First-principles data

When the (001) surface of SrZnF4 (I41/a) (8.7 Å film) is calculated with LDA, the ionization potential is 8.33 eV.
When Sb incorporated on the S sublattice in a sheet of SnSSe (1-in-12 replacement) is calculated with r²SCAN (remark: doubtful), the ionization potential is 6.21 eV.